First-principles data

Compound & Case & Method & Lattice constant c [Å] & Density [g/cm³] & Mean distance to the nearest neighbour [Å] & Shortest distance from Zn to its first shell of neighbours [Å] & Longest distance from Zn to its first shell of neighbours [Å] & Strain normal to the (10-10) plane [%] & measured \\
\hline
hexagonal ZnS & +2% (10-10) biaxial strain & r²SCAN & 6.370 & 4.037 & 2.342 & 2.342 & 2.367 & -1.566 & unstrained ZnS (wurtzite 2H, P63mc): density = 4.09 g/cm³ (X-ray density); unstrained ZnS (wurtzite, P63mc): a = 3.819, c = 6.246 Å \\